Calculated properties

We ran RPBE//rev-vdW-DF2 on MoCpCl2 adsorbed on Mo(110) (remark: the same calculation in rev-vdW-DF2 missed its lab check; some starts fell apart, so it may be short-lived) and found that its formation energy (against Mo(s), CH4(g), HCl(g) and H2(g)) is 3.57 eV.

When CHCHCHCHCH on I-precovered Rh(111) (3.0 I/nm²) (1.01 nm² cell) is calculated with r2SCAN+rVV10//rev-vdW-DF2 (remark: the same calculation in rev-vdW-DF2 missed its lab check on clean surfaces; the slab's lower magnetic state isn't used), the formation energy (against CH4(g) and H2(g)) is 4.62 eV and the change in adsorption energy from the clean surface (positive if weaker) is 0.30 eV.